Computed values

* H replacing O in the TiN(001)/m-HfO$_{2}$(010)/TiN(001) MIM stack, 1.8 Å from the outermost atomic plane of the electrode at interface 1, coordinated by 3 Hf and 1 Ti, 9.4×10¹³ cm⁻²: LAK (remark: one site in one model) number of Bader electrons that the electrode gains from the defect 0.46, Bader charge of the H atom -0.65 e
* C_O in orthorhombic Hf$_{0.5}$Zr$_{0.5}$O$_{2}$ between TiN(111) electrodes with 5.6 extra O per nm², 1.4 Å from the outermost atomic plane of the electrode at interface 2, coordinated by 3 Ti and 1 Zr, 6.3×10¹³ cm⁻²: GGA-PBEsol (remark: one site in one model) number of Bader electrons that the electrode gains from the defect -0.47, Bader charge of the C atom -1.78 e
* substitutional Cl at the O site in an amorphous HfO$_{2}$ stack between W(110) electrodes with 6.2 extra O/nm², 1.6 Å from the outermost atomic plane of the electrode at interface 1, coordinated by 1 Hf and 2 W, 8.8×10¹³ cm⁻²: HSE (remark: one site in one model) number of Bader electrons that the electrode gains from the defect 0.61, Bader charge of the Cl atom -0.71 e